First-principles data

Q: What does DFT-r2SCAN give for a neutral vacancy on the Ba sublattice (V_Ba) in BaAl₂Sn₂ [I4/mmm, tetragonal] (25-atom cell)?
A: The electronic density of states near the Fermi level (within about 0.4 eV) is 0.371 states/eV per atom.